First-principles data

Pmc21 MgZnO2 doped with 2.6×10^21 cm^-3 Mo on Mg sites (12.5% substitution), ordered alloy, periodic array of neutral dopants, at the undoped r2SCAN lattice, site symmetry 1, no spin-orbit coupling by DFT (r2SCAN) (remark: not checked against measurements; the host is distorted throughout the cell; another form is close in energy, and other methods may prefer it) => computed mean energy of the majority-spin Mo d level in the gap (above the valence band edge) 2.03 eV, computed bottom of the majority-spin Mo d level in the gap (above the valence band edge) 1.69 eV, computed top of the majority-spin Mo d level in the gap (above the valence band edge) 2.40 eV, filling of the majority-spin Mo d level in the gap 100 %, share on Mo of the majority-spin Mo d level in the gap 63 %